DFT results

The band of the O-H stretch of OH bonded to Si (2 modes per cell) at the reacting site after the step O-Hf(C5H5)2Cl* + H2O → O-Hf(C5H5)2(OH)* + HCl (earlier: HfCp2Cl2 binds at O-H and loses Cl as HCl) on α-cristobalite SiO2(101) with 4.9 single silanols per nm² (1.6 nm² cell) was studied in r2SCAN+rVV10 (remark: not checked against measurements; the product may have lower forms), where its out-of-plane IR intensity per cell equals 44 km/mol. GaAlAs2 (P-4m2) with O on 6.25% of the As sites (1.4×10²¹ cm⁻³) (ordered alloy, periodic array of neutral dopants, at the undoped r2SCAN lattice, site symmetry mm2, no spin-orbit coupling) was studied in LAK on r2SCAN geometries (remark: not checked against measurements; another form is close in energy, and other methods may prefer it), where its undoped-host Γ-valley offset E_Γ − E_c equals 0.142 eV and its energy of the conduction valley at 0.94 of the way from Γ to M relative to the band edge in the undoped host equals 0.247 eV. interstitial O near the interface of amorphous HfO2 on amorphous InGaZnO4 (3.8 Å into the amorphous HfO2 from interface 1, bonded to 3 Hf at charge +2, bonded to 1 Ga + 2 Hf + 1 In at charge -2) was studied in HSE06 (remark: one site in one model; the defect moves or rebonds away from this site; its depth differs with its charge; this method missed its lab check), where its defect effective U parameter centered on charge state -1 equals -1.88 eV. Within DD-PBE0 on HSE06 geometries, Au on a lattice site in α-germanium (at the measured lattice, charge 0, spin 1/2, about Cs symmetry, nucleus: Ge with 3 Ge at 2.41 to 2.47 Å and 1 Au at 2.48 Å, 3.89 Å from the atom with the most spin) (remark: sensitive to the k-mesh) is found to have a Voronoi spin population of the atom of 0.007 electrons. Within r2SCAN+rVV10//rev-vdW-DF2, H2(ads) → 2 H(ads) on Si-terminated Mo3Si(110), Si precoverage 8.9 nm⁻² (A = 1.35 nm²) (remark: the same calculation in rev-vdW-DF2 missed its lab check on clean surfaces' barriers; DFT didn't follow the whole path) is found to have a reaction barrier measured from the adsorbed reactant of 0.37 eV, a transition-state energy relative to the separately adsorbed products of 1.42 eV and a transition-state energy relative to the gas-phase reactant of 0.30 eV. Within r2SCAN+rVV10, a C atom (in C2H5Zn; bonded to 3 H and C) of the adsorbed product of the step O-H* + ZnEt2 → O-ZnEt* + C2H6 on hydroxylated monoclinic HfO2(-111), with 2.3 terminal OH, 2.3 bridging OH and 2.3 H2O per nm² (coverage 0.76 per nm²) (remark: the product may have lower forms) is found to have a d_min(C–H) of 1.09 Å, a largest bonded C–H distance of 1.10 Å, a bond length d(C-C) of 1.53 Å and a height relative to the topmost heavy atom of the surface before adsorption of 1.3 Å. Within PBEsol on rescaled r2SCAN geometries, Ar bound to the Mo vacancy in Mo3Al [Pm-3n] (remark: not checked against measurements) is found to have a log10 of the vacancy concentration per host atom required to trap 50% of the Ar at 100 °C of -89.5, a log10 of the vacancy concentration per host atom required to trap 50% of the Ar at 400 °C of -50.1 and a log10 of the vacancy concentration per host atom required to trap 50% of the Ar at 800 °C of -31.9. A Mg dopant on a Si site adjacent to a Mg dopant on a Si site in 4H-carborundum (both defects at cubic (k) sites of the Si sublattice, net magnetic moment 2 μB when the charge is -2 and 1 μB when it is -3) was studied in HISS (remark: the spin is unsure; the pair isn't bound at some charges), where its generalised configuration coordinate offset ΔQ between the -2 and -3 charge states equals 0.84 amu^½ Å and its maximum atomic displacement between charge states -2 and -3 equals 0.07 Å. Within r2SCAN ΔSCF on r2SCAN+rVV10 geometries, a Si atom (in C4H13N2Si; bonded to H and 2 N, and to N of the surface) of the adsorbed product of the step N-SiH2(NEt2)* + NH2 → N-SiH(NH2)(NEt2)* + H (earlier: SiH2(NEt2)2 binds at N-H and loses NEt2 as HNEt2) on Si3N4(0001) (β phase, NH2: 6.0 nm⁻², NH: 6.0 nm⁻²) (at a coverage of 0.67/nm²) (remark: not checked against measurements; the product may have lower forms) is found to have a ΔBE Si 2p3/2 vs. isolated SiH2(NEt2)2 molecule (Si bonded to 2 H and 2 N) of -1.01 eV, an initial-state part of the Si 2p3/2 shift (relative to Si bonded to 2 H and 2 N in gaseous SiH2(NEt2)2) of -0.16 eV and a final-state (screening) part of the Si 2p3/2 shift (relative to Si bonded to 2 H and 2 N in gaseous SiH2(NEt2)2) of -0.85 eV. Within r2SCAN+rVV10//rev-vdW-DF2, the dissociation of adsorbed CHCHCCHO into adsorbed CHCHCCO and H on Ir(100) (remark: not checked against measurements) is found to have a reaction energy with each species adsorbed separately of 0.16 eV. the reaction Ta((CH3)3CN)(N(CH3)2)3(NH2)* + H* → Ta((CH3)3CN)(N(CH3)2)2(NH2)* + HN(CH3)2* on N-terminated ε-TaN(10-11) was studied in harmonic transition-state theory on RPBE//rev-vdW-DF2 (remark: only an estimate, as no saddle converged; further bonds break past the saddle), where its log10 of the forward rate coefficient in s⁻¹ per surface site at 200 °C, for unit coverages of the reactants equals -7.2, its log10 of the forward rate coefficient in s⁻¹ per surface site at 300 °C, for unit coverages of the reactants equals -3.6, its log10 of the forward rate coefficient in s⁻¹ per surface site at 400 °C, for unit coverages of the reactants equals -1.1 and its common logarithm of the rate constant of the back reaction in s⁻¹ per site, at 300 °C and unit coverages equals -14.2. Within LAK ΔSCF on r2SCAN geometries, an In atom (neighbours O at 2.15, 2.16, 2.18, 2.23 and 2.45 Å; H at 1.82 Å; nearest metal Zn at 3.06 Å; 1.82 Å from the defect) at an O vacancy holding one H (charge -1; as H on metal; the missing O was bonded to 3 In; nearest metals In at 1.7 Å, In at 1.9 Å, In at 2.3 Å, Zn at 3.0 Å and In at 3.8 Å) in amorphous In-Zn oxide (In:Zn = 5:1) (remark: not checked against measurements; a learned potential made the glass; it may ionize in a larger cell; metals trap two of the electrons, and in HSE06 such forms are almost never as stable as charge +1; without the cell's charged background, about 0.2 eV higher per unit of positive charge) is found to have an In 3d chemical shift in binding energy, referenced to the average of all In sites in the defect-free film of -0.34 eV. An O atom (bonded to 4 Zn at 1.92 to 2.06 Å) in a-In-Zn-O (cation ratio In:Zn = 1:5) (pristine, quenched model 6) was studied in LAK on r2SCAN geometries (remark: such values missed their lab check; a learned potential made the glass; the sign means little, as η is near 1), where its oxygen-17 quadrupolar coupling C_Q equals -2.08 MHz. Be-doped 4H-SiC (P6₃mc, 1.56% of C sites substituted, 7.6×10²⁰ cm⁻³) (neutral dopant in a periodic supercell, quasi-cubic site with 4 Si neighbors, undoped r2SCAN lattice parameters, 3m site symmetry, without SOC) was studied in r2SCAN (remark: not checked against measurements; another form is close in energy, and other methods may prefer it), where its doped-to-pristine valence band velocity ratio with band folding removed, at the level reached by one hole per dopant equals 0.94, its unfolded valence-band spectral weight retained at the filling level for one hole per dopant atom equals 76 %, its share of the band on Be in the valence band at the level that one hole per dopant would reach equals 0.6 % and its undoped valence-band weight on the to-be-substituted atom at E_F for a hole density equal to the dopant density equals 1.1 %. a free-standing (110) film of 10 cation layers cut from rock salt (Fm-3m) GaN (2×2 cell, with 3 H2O taken up on each face per 50 Å² cell) was studied in r2SCAN+rVV10 (remark: not checked against measurements; the film's outer layers changed phase), where its slab energy in excess of the bulk crystal and free H2O at 0 K, divided by the total area of both surfaces equals -1.237 J m-2 and its energy relative to bulk wurtzite (P63mc) and isolated H2O at 0 K equals 673.5 meV per cation. Within r2SCAN+rVV10, the band of the umbrella of CH3 bonded to N (one mode per cell) at the reacting site before the step SiMe3* → SiMe2* + Me* (earlier: SiMe3(NMe2) dissociates at its bond to NMe2) on bare Al(111) (1.1 nm² cell) (remark: not checked against measurements) is found to have an out-of-plane IR intensity per cell of 0.0 km/mol.